Formula & Case & Theory & Remark & Result \\
\hline
B at a subsurface interstitial site of the Ni-terminated δ-phase Ni$_2$Si(100) surface & b<a<c axes, B at 1.9 atoms per nm², lowest-energy site in the 0–2.15 Å depth range & BEEF-vdW on rescaled rev-vdW-DF2 geometries & the same calculation in rev-vdW-DF2 missed its lab check on pure metals; the clean slab may be magnetic & absorption energy (B taken from gaseous BH3 minus 3/2 H2, negative if exothermic) -0.78 eV \\
Cl at a subsurface interstitial site of Mo(111) & Cl: 1.9 at./nm², strongest-binding site 2.15–4.3 Å deep & rev-vdW-DF2 & this method missed its lab check on pure metals & absorption energy (Cl taken from gaseous HCl minus ½ H2, negative if exothermic) 5.98 eV; energy relative to Cl on the surface 8.13 eV \\
subsurface interstitial C under the TiN(100) surface & 1.4 C atoms/nm², most stable site 2.15 to 4.3 Å deep & r2SCAN+rVV10 on rescaled rev-vdW-DF2 geometries & the same calculation in rev-vdW-DF2 missed its lab check on pure metals; a host atom moved far off its site & absorption energy (C taken from gaseous CH4 minus 2 H2, negative if exothermic) 6.22 eV \\
interstitial F atom beneath the θ-CuAl$_2$(001) surface with Al termination & F: 1.4 at./nm², strongest-binding site 2.15–5 Å deep & rev-vdW-DF2 & this method missed its lab check on pure metals & absorption energy (F taken from gaseous HF minus ½ H2, negative if exothermic) -0.51 eV \\
Cl at a subsurface interstitial site of Ti(0001) & Cl coverage of 1.9 atoms/nm², most favorable site at most 2.15 Å beneath the surface & rev-vdW-DF2 & this method missed its lab check on pure metals; magnetic, but relaxed without spin & absorption energy (Cl taken from gaseous HCl minus ½ H2, negative if exothermic) 0.22 eV; energy relative to Cl on the surface 3.08 eV \\